Calculated properties

| Formula | Space group | Case | Functional | Result |
|---|---|---|---|---|
| tetragonal Pt2Co4AlGa5 | I4/mmm, No. 139 | - | SevenNet-l3i5 (machine-learned potential) | compression modulus 184 GPa |
| tetragonal Al3W2V | P4/mmm, No. 123 | in the Ta3W2V lattice | DFT (PBEsol) | lowest zone-centre optic mode frequency (negative when imaginary) 25.24 cm⁻¹ |